DFT results

At the r²SCAN level, In2B3P2Sb3 (Imm2) (on the lattice of In2B3As2Sb3) shows a mean distance to the closest neighbouring atom of 2.345 angstrom and a mean bond length between the P site and its 2 nearest neighbours of 2.196 angstrom.